1. zinc-blende SiGe (F-43m), (v(Si)–B(Ge)) defect complex, an ordered alloy, charge -1, spin 1, about C3v symmetry, nucleus: Ge with 4 Si at 2.40 to 2.41 Å, 4.08 Å from the atom with the most spin, mean of 3 alike: r2SCAN on HSE06 geometries (remark: the ground state is unsure; the isotropic part lacks core polarization) isotropic hyperfine coupling A_iso of the ⁷³Ge nucleus -4.47 MHz, uniaxial part (A∥ − A_iso)/2 of the Ge-73 hyperfine tensor -0.80 MHz
2. Ge, (v(Ge)–v(Ge)) defect complex, at the measured lattice, charge -2, spin 1, about C2h symmetry, nucleus: Ge with 3 Ge at 2.49 to 2.51 Å, 3.35 Å from the atom with the most spin, mean of 2 alike: HSE06 (remark: the ground state is unsure; probably depends on the cell's size; the isotropic part lacks core polarization) isotropic hyperfine coupling A_iso of the ⁷³Ge nucleus -63.8 MHz, uniaxial part (A∥ − A_iso)/2 of the Ge-73 hyperfine tensor -2.00 MHz